When a film of AlB2-type ThNi₂(101̄1) on tetragonal Hf₅Te₄(110) is calculated with r2SCAN+rVV10, the work of interfacial separation is 1.75 J/m^2, the closest atomic contact across the interface is 2.47 angstrom and the work function difference (ThNi₂ minus Hf₅Te₄) is -0.181 eV. We ran r2SCAN+rVV10 with HSE06 band edges on cubic Mg₂Ge(111) on a rhombohedral Sb₂Te₃(0001) substrate and found that its valence-band offset (Mg₂Ge minus Sb₂Te₃) is 0.654 eV and its conduction-band offset (Mg₂Ge minus Sb₂Te₃) is 0.864 eV.